Simulation summary

Task: estimate the PBEsol result for Al2PAs (space group Cc) (remark: doubtful).
Answer: average electron effective mass 0.31 m₀

Task: estimate the RPBE result for the barium zirconium tin oxide Ba2ZrSnO6 (space group #225) (-0.75% uniaxial strain along [111]).
Answer: average electron effective mass 0.45 m₀

Task: estimate the PBE result for Al5B2P7 (space group #44) (-1.5% biaxial strain in the (001) plane).
Answer: average electron effective mass 0.38 m₀

Task: estimate the PBEsol result for the magnesium cadmium zinc sulfide MgCd4ZnS6 (space group #156) (-2.4% biaxial strain in the (10-10) plane).
Answer: average electron effective mass 0.16 m₀